Crystal	System	Theory	Remark	Standard ΔG at 25 °C [kJ/mol]
the aqueous conversion of [Mn(HO2)2(H2O2)(OH)(H2O)2] (octahedral, quintet, ligand bound by 2 O and 1 OH, protonated at O ×3 and coordinated O) to [Mn(HO2)3(H2O)2] (square pyramidal, quintet, ligand bound by 3 O, protonated at O ×3)	balanced by liquid water; ligand, in any protonation state: peroxide	PBE0-D3(BJ)/SMD//B3LYP-D4 with no outer waters	not checked against measurements	-9.7
aqueous conversion of [ZrCl(OH)(H2O)6]²⁺ (dodecahedral, singlet) to [ZrCl(OH)(H2O)4]²⁺ (octahedral, singlet)	water gained or lost referenced to the liquid	PBE0-D3(BJ)/SMD//B3LYP-D4 with no outer waters	not checked against measurements	-2.3
aqueous conversion of [MoOF(OH)4]²⁻ (distorted octahedral, doublet) to [MoO2F(OH)2]²⁻ (trigonal bipyramidal, doublet)	water gained or lost referenced to the liquid	ωB97M-V/SMD//B3LYP-D4 with no outer waters	not checked against measurements	1.5
the aqueous conversion of [VOF2(H2O)3] (distorted octahedral, doublet) to [VOF2(H2O)2] (trigonal bipyramidal, doublet)	balanced by liquid water	PBE0-D3(BJ)/SMD//B3LYP-D4 with no outer waters	not checked against measurements	-13.7